Simulation summary

| Compound | Space group | Theory | Result |
|---|---|---|---|
| Al5InGa2P2As6 | Pm | GGA-PBEsol | calculated Eg^dir 1.185 eV |
| HfZrGeSnO8 | I-4 | GGA-PBE | ρ 7.283 g cm⁻³; average distance from each atom to its closest neighbor 1.944 Å; lattice parameter a 5.021 Å; lattice constant c 10.65 Å; mean Sn-site bond distance (CN = 4) 2.007 Å |